formula  space group  system  method  result
tetragonal dicalcium manganate(101) surface  I4/mmm  half a plane of O termination above Ca  r2SCAN+U  E_surf 1.40 J m-2
Cu₂ZnSiSe₁.₅S₂.₅  Pmn2₁  random solid solution  DFT-HSE06  calculated VBM–CBM gap 2.27 eV